Calculated properties

At the RPA+ on HSE06's orbitals level, Ni interstitial migration in monoclinic HfO$_2$ (+2 charge state) (remark: At the highest saddle the closed shell isn't the lowest electronic state; If the spin changes on the way, to 2 unpaired electrons, the barrier in r2SCAN could be as low as 3.27 eV; If the spin changes on the way, to 2 unpaired electrons, the barrier in HSE06 could be as low as 3.10 eV; this method missed its lab check) shows a migration barrier (within the (1 0 0) plane) of 3.99 eV.
At the r2SCAN level, a dilute Fe solute in Mo$_4$ZrSc [F-43m] (remark: it replaces Mo; with a chemical potential of 0.0 eV for the replaced atom) shows a heat of solution from its element of 0.25 eV.
At the r2SCAN level, a dilute substitutional B impurity at the Ge site in Co$_2$Ge [Pnma] (remark: with a chemical potential of -0.21 eV for the replaced atom) shows a heat of solution from its element of 0.32 eV.
At the r2SCAN level, a self-trapped hole in columbite-type V$_2$MgO$_6$ [Pbcn] shows a trapping energy of 0.38 eV, a level above valence band of 1.27 eV, a distortion energy of 0.89 eV and a hopping barrier of 0.22 eV.